DFT results

At the rev-vdW-DF2 level, WMo3Se8 in P-6m2 (-1% biaxial strain in the (0001) plane) shows a harmonic average of the effective mass of holes over crystal directions of 1.118 m0, an E(ε) − E(0) of 2.954 meV per atom and a mean in-plane stress (negative in compression) of -2.233 GPa.

According to PBEsol, orthorhombic Ba2BiTaO6 in #25 (ε_[010] = -3%, uniaxial) (remark: doubtful) has a harmonic average of the effective mass of holes over crystal directions of 1.071 m0.

According to r2SCAN, orthorhombic Ag2SnSe2Te in #36 (remark: doubtful: the gap is so narrow that the bands may be inverted) has a harmonic average of the effective mass of holes over crystal directions of 0.358 m0.

According to r2SCAN, orthorhombic BaPbSn2O6 in #38 (remark: doubtful) has a harmonic average of the effective mass of holes over crystal directions of 1.293 m0.

According to TASK, trigonal Mg3Pb3Se2Te4 in #156 has a harmonic average of the effective mass of holes over crystal directions of 0.938 m0.

At the TASK level, BaYLiTe3 in P21/m (remark: doubtful) shows a harmonic average of the effective mass of holes over crystal directions of 0.678 m0.

At the r²SCAN+SOC level, cubic La2Zr2O7 (lanthanum zirconium oxide) in #227 (biaxial ε∥ = +1.2%, (111) plane) (remark: doubtful) shows a harmonic average of the effective mass of holes over crystal directions of 0.842 m0.

At the r2SCAN level, orthorhombic barium silicide (biaxial ε∥ = +1.2%, (100) plane) shows a harmonic average of the effective mass of holes over crystal directions of 0.535 m0, an E(ε) − E(0) of 1.510 meV per atom and a mean in-plane stress (negative in compression) of 0.726 GPa.

At the HSE06 level, MgScInSiO6 in R3 (on the lattice of MgAlInSiO6) (remark: doubtful) shows a harmonic average of the effective mass of holes over crystal directions of 1.700 m0.

According to MVS, monoclinic C2BiO3 in #12 has a harmonic average of the effective mass of holes over crystal directions of 0.669 m0.

At the SCAN level, cubic TaIrCuIn in #216 shows a harmonic average of the effective mass of holes over crystal directions of 0.710 m0.

At the PBEsol level, InGaS3 in P61 (remark: doubtful: two programs disagree under PBEsol) shows a harmonic average of the effective mass of holes over crystal directions of 4.575 m0.

At the r2SCAN level, parawollastonite-type cadmium metasilicate (ε_[010] = -1%, uniaxial) (remark: doubtful) shows a harmonic average of the effective mass of holes over crystal directions of 4.396 m0.

At the rev-vdW-DF2 level, monoclinic Ge2PbCl7F in #8 shows a harmonic average of the effective mass of holes over crystal directions of 1.919 m0.

At the rev-vdW-DF2 level, monoclinic C2I4O2Pt2 in #15 (biaxial ε∥ = -1.6%, (010) plane) shows a harmonic average of the effective mass of holes over crystal directions of 1.958 m0.

According to LDA, orthorhombic PbAg2GeO4 in #23 has a harmonic average of the effective mass of holes over crystal directions of 0.870 m0.

According to PBEsol, cubic K2LiGaF6 in #225 (pressure: 10 GPa) (remark: doubtful) has a harmonic average of the effective mass of holes over crystal directions of 2.207 m0.

According to GLLB-SC, hexagonal ZnSnSSe in #186 has a harmonic average of the effective mass of holes over crystal directions of 0.641 m0.

At the r2SCAN level, orthorhombic ordered Ba0.25Sr0.75Se0.25Te0.75 in #38 shows a harmonic average of the effective mass of holes over crystal directions of 0.424 m0.

According to rSCAN, Fr3KBr4 in Cmmm (+1.5% uniaxial strain along [010]) (remark: doubtful) has a harmonic average of the effective mass of holes over crystal directions of 1.457 m0.

According to HSE06, orthorhombic LaTaN2O in #69 (remark: doubtful) has a harmonic average of the effective mass of holes over crystal directions of 2.506 m0.

At the PBEsol level, tetragonal Sn2ZrPbO6 in #99 (pressure: 7.5 GPa) (remark: doubtful) shows a harmonic average of the effective mass of holes over crystal directions of 0.656 m0.

According to PBEsol, MgO in Pm-3m (at 4 GPa) has a harmonic average of the effective mass of holes over crystal directions of 1.125 m0.

At the r2SCAN level, a 2D slab of BiOI (bismuth(III) oxyiodide) shows a harmonic average of the effective mass of holes over crystal directions of 0.492 m0.

According to r2SCAN, α-BeCl2 in Ibam has a harmonic average of the effective mass of holes over crystal directions of 2.871 m0.

At the LDA level, AlB4N5 in I-4m2 shows a harmonic average of the effective mass of holes over crystal directions of 0.978 m0.

At the r2SCAN level, cubic Rb2PdH6 in #225 (remark: doubtful) shows a harmonic average of the effective mass of holes over crystal directions of 4.000 m0.

According to r2SCAN, rhombohedral Al3B4N7 in #160 (ε_[11-20] = +0.5%, uniaxial) has a harmonic average of the effective mass of holes over crystal directions of 0.869 m0, an E(ε) − E(0) of 0.211 meV per atom and an axial stress under uniaxial loading (tensile positive) of 2.001 GPa.

According to r2SCAN, hexagonal KSnAs in #186 (under biaxial strain of +2% in the (10-10) plane, other dimensions fixed) has a harmonic average of the effective mass of holes over crystal directions of 0.383 m0, an E(ε) − E(0) of 4.910 meV per atom and a mean in-plane stress (negative in compression) of 1.223 GPa.

At the PBEsol level, ZrTi2Pt3Si3 in P3m1 (+2% biaxial strain in the (0001) plane) shows a harmonic average of the effective mass of holes over crystal directions of 0.634 m0, an E(ε) − E(0) of 12.89 meV per atom and a mean in-plane stress (negative in compression) of 5.946 GPa.

At the PBEsol level, monoclinic NaHgSe in #12 shows a harmonic average of the effective mass of holes over crystal directions of 0.467 m0, a polycrystalline shear modulus in the Voigt-Reuss-Hill approximation of 4.26 GPa, an E_Hill of 11.60 GPa, a VRH Poisson's ratio of 0.362 and a polycrystalline longitudinal sound velocity of 1.795 km s⁻¹.

At the PBEsol level, rhombohedral Ga4BP5 in #160 (pressure: 9 GPa) shows a harmonic average of the effective mass of holes over crystal directions of 0.240 m0.